Simulation summary

Compound	Space group	Method	ΔE_f [eV/atom]
YSb5O12	R-3m	MACE-MPA-0 (machine-learned potential)	-1.85